Pb3 S3 Se1 Zn1 (#47) was studied in PET-MAD-S 1.6 (machine-learned potential), where its lowest optical phonon at the zone centre (negative if imaginary) equals -145.4 cm⁻¹. Within r2SCAN+rVV10, Ac2 Fe1 Na1 O6 (#225) (remark: not the ground state) is found to have a formation energy of -2.75 eV/atom.